Simulation summary

| formula | system | method | remark | Bader charge on Al in the ground state [e] | Al Bader charge (core-hole state, incl. hole charge) [e] |
|---|---|---|---|---|---|
| clean (10-10) surface of AlN | surface Al atom (bonded to 3 N, and to N of the adsorbate; level with the adsorbate-free surface's top heavy atom) beside reacted SiH3(NiPr2) (split into C6H16NSi (on Al and N) and H (on Al)), adsorbate coverage of 1.08 per nm² | r²SCAN on r²SCAN+rVV10 geometries | other products may be lower | 2.39 | 2.64 |
| clean α-Al2O3(0001) | surface Al atom (bonded to 3 O, and to N of the adsorbate; 0.3 Å above the adsorbate-free surface's top heavy atom) beside intact adsorbed MeNH2, adsorbate coverage of 0.73 per nm² | r²SCAN on r²SCAN+rVV10 geometries | - | 2.46 | 2.94 |